Calculated properties

r²SCAN+rVV10 predicts that a CuGaSe<sub>2</sub> (110) [I-42d]/SnO (001) [P4/nmm] stack has an ideal work of separation (W<sub>sep</sub>) of 0.41 J/m², a closest atomic contact across the interface of 2.58 angstrom and an interfacial dipole shift of 0.92 eV.
r²SCAN+rVV10 gives a RuAl (100) [Pm-3m]/AlGaN<sub>2</sub> (010) [Pmc2<sub>1</sub>] [wurtzite (10-10)] stack a closest atomic contact across the interface of 2.04 angstrom and an interfacial dipole shift of -0.18 eV.
r²SCAN with HSE06 band edges predicts that the crystalline Ta<sub>3</sub>Ni–amorphous HfO<sub>2</sub> interface, interfacial oxygen 7 nm⁻² (remark: a learned potential made the glass; doubtful) has a p-type SBH of 3.927 eV.
r²SCAN+rVV10 gives an Ag (111) coating on NbN (110) a vertical distance across the interface of 2.38 angstrom.